Computed values

CaZnHg$_{4}$Se$_{4}$Te$_{2}$ (Cm, monoclinic), at 4 gigapascals by HSE06 => calculated band gap 1.20 eV
CoCu (P6$_{3}$/mmc, hexagonal) by HSE06 => calculated band gap 0.00 eV
YBiO$_{2}$I$_{2}$ (P4mm, tetragonal) by DD-r²SCANH => calculated band gap 3.19 eV
SrCaNCl (P$\bar{6}$m2, hexagonal) by evGW@r²SCAN => calculated band gap 3.97 eV
LaHgPO (P4/nmm) by HSE06 => calculated band gap 1.01 eV
Mg$_{2}$Cd$_{2}$STe$_{3}$ (Cm, monoclinic), under biaxial strain of -1.2% in the (001) plane by DD-r²SCANH => calculated band gap 2.56 eV
Ti2CSi (P63/mmc) by LDA (VWN) => calculated band gap 0.00 eV
H$_{6}$O$_{2}$ICl (R3m, rhombohedral), (0001) in-plane biaxial strain of -3%, no out-of-plane cell relaxation by HSE06+D3 => calculated band gap 5.68 eV